Calculated properties

At the PBEsol level, CuSi (space group F-43m, no. 216) shows an atomic volume of 18.1 Å3/atom.

According to HSE06, F6TaTl (space group R-3m, no. 166) has an atomic volume of 19.0 Å3/atom.

According to PET-OMat-S (machine-learned potential), Ca2Co2N3 (space group C2/m, no. 12) (20 GPa) has an atomic volume of 11.1 Å3/atom.

According to PBEsol, IrMoO5 (space group Amm2, no. 38) (6 GPa) has an atomic volume of 12.6 Å3/atom.